Computed values

When Sn2Ga2Sc5 (Cmce, #64) is calculated with DFT (r2SCAN), the volume is 22 A^3/atom. When Pd2Rh2La5 (Cmce, #64) is calculated with DFT (r2SCAN), the interband part of Im ε(ω) at a photon energy of 3 eV is 13 and the interband part of Im ε(ω) at a photon energy of 5 eV is 7.2.